Simulation summary

ordered CaSe0.25Te0.75 in #65 by SevenNet-l3i5 (machine-learned potential) => bulk modulus B0 37 GPa